Calculated properties

Q: What does rSCAN give for metacinnabar (HgS) ([111] axis strained by -3.6%, remaining dimensions unchanged)?
A: The strain energy Es is 9.728 meV per atom and the stress along the uniaxial loading direction (positive for tension) is -3.147 GPa.